Calculated properties

## KCd2AlTe4 (space group Pmn21, No. 31)
at 0 K, r2SCAN results
max. clamped EO coefficient r_ij: 4.55 pm/V
largest product of refractive index cubed and clamped Pockels coefficient: 73.9 pm/V
maximum clamped EO figure of merit n³r/ε_r (ε_r in the field direction): 7.13 pm/V

## barium metasilicate (space group P63/mmc, No. 194), temperature: 300
r2SCAN meta-GGA results
phonon thermal conductivity κ_ph in the direction where it is highest, from the Boltzmann equation with r2SCAN at 300 K: 45.67 W m⁻¹ K⁻¹
Tr(κ_L)/3 of the isotopically pure material at 300 K (BTE, r2SCAN functional): 18.07 W m⁻¹ K⁻¹
four-phonon scattering fraction for heat-carrying modes at 300 K from the Boltzmann transport equation with r2SCAN: 9.4 %
r2SCAN BTE mean free path Λ_50 at 50% thermal conductivity accumulation at 300 K: 37.3 nm
lattice contribution to the thermal conductivity along a at 300 K (Boltzmann transport, r2SCAN functional): 4.00 W m⁻¹ K⁻¹
κ_L along b at 300 K (r2SCAN, phonon BTE): 4.00 W m⁻¹ K⁻¹

## LiY2Mg2AlB12(211) slab (space group Pmm2, No. 25)
r2SCAN meta-GGA results
specific surface energy: 1.9 J/m^2

## Hf2TiNb3O9N3 (space group P21, No. 4)
HSE06 hybrid DFT results
remark: without LO-TO splitting
ω_max(Γ): 822 1/cm

## Tl2Sb2O(PO4)2(011) slab (space group P21/c, No. 14)
DFT (PBEsol) results
specific surface energy: 0.2 J/m^2

## CdAsP (space group P41212, No. 92), temperature: 600, bands: hse06, carriers: electrons, doping: 19
AMSET without the carriers' screening of phonons (r2SCAN's bands fitted to HSE06's, with spin-orbit coupling) results
S (AMSET, n_e = 10¹⁹ cm⁻³, T = 600 K): -453 μV/K
maximum n-type power factor at 600 K (AMSET): 35.6 μW/(cm K²)
n-type PF_max at 600 K (AMSET, best axis): 47.6 μW/(cm K²)
AMSET peak σS² along the most favourable axis divided by σS² along the least favourable axis at equal n-type doping and 600 K: 4.1
peak dimensionless figure of merit for electron carriers at 600 K with an assumed phonon thermal conductivity κ_ph: 1.11

## Ti3O3N2 (space group Cmcm, No. 63)
G0W0 from r2SCAN results
calculated G0W0 band gap to which the spectrum is shifted: 2.83 eV
calculated G₀W₀ gap: 2.83 eV

## Hg2PoF5 (space group P41212, No. 92)
r2SCAN meta-GGA results
energy width ΔE of the transparent range above the lowest plasmon resonance: 2.43 eV
width of the photon-energy range with indefinite permittivity: 1.81 eV
C*_ab: 63
perceptual lightness L*: 53
colour coordinate a*: 43
b*: 46

## Be4Sb2SiTe3 (space group I-4m2, No. 119)
r2SCAN meta-GGA results
net magnetic moment μ: 0.0 μB per atom

## Zn5SeS4 (space group I-4), temperature: 300
HSE06 hybrid DFT results
lattice thermal cond. κ_latt ∥ c (T = 300 K, HSE06, Boltzmann eq.): 21.58 W m⁻¹ K⁻¹

## BaSnGe (space group P21/c, No. 14)
r2SCAN meta-GGA results
ΔH_f: -0.6 eV atom⁻¹

## calcium peroxide (space group C2/c, No. 15)
HSE06 hybrid DFT results
calculated energy band gap: 5.3 eV

## In4Ge4O13F(111) slab (space group F-43m, No. 216)
r2SCAN+rVV10 results
specific surface energy: 1.1 J/m^2

## sodium metaborate (space group I-42d, No. 122)
r2SCAN, harmonic results
r2SCAN frequency of the lowest optical mode at Γ (negative values denote imaginary frequencies): 167 1/cm
highest zone-centre mode frequency from r²SCAN, neglecting LO–TO splitting: 982 1/cm
lowest cell-doubling phonon frequency (r2SCAN, negative if imaginary): -28 1/cm
largest-magnitude imaginary frequency in the r2SCAN phonon spectrum (shown as negative, 0 if none): -28 1/cm
highest phonon frequency calculated with r2SCAN: 1140 1/cm

## LuSb3O6 (space group R-3, No. 148), gap: HSE06, wavelength: 589, thickness: 500
r2SCAN with independent particles and HSE06's gap results
difference in optical absorption threshold between polarizations: 0.00 eV
absorption coefficient at 589 nm: 0.00 per μm
theoretical maximum solar cell efficiency for a film 500 nm thick: 0.3 %
IPA optical dielectric constant: 4.74
Abbe number V_d: 16.8

## ScAl(BO3)2 (space group R-3, No. 148), temperature: 300, grain: 20, mass of: Al, mass: 45.0
Boltzmann equation in the hybrid HSE06, with Al's mass set to 45 results
relative coherence contribution to the lattice thermal conductivity at 300 K (BTE, HSE06, mass of one element modified): 1.95 %
four-phonon scattering fraction for heat-carrying phonons at 300 K (BTE, HSE06, one element's mass changed): 2.9 %
phonon mean free path at 50% cumulative lattice thermal conductivity at 300 K (BTE, HSE06, one element's mass changed): 39.6 nm
κ_lat(300 K) along the a axis from the BTE with HSE06 force constants and mass substitution on one element: 20.17 W m⁻¹ K⁻¹
HSE06 phonon thermal conductivity in the b direction at 300 K from Boltzmann transport theory with one element's mass artificially altered: 20.17 W m⁻¹ K⁻¹
κ_ph parallel to c at 300 K from the Peierls–Boltzmann equation at the HSE06 level, with one element assigned a different mass: 16.24 W m⁻¹ K⁻¹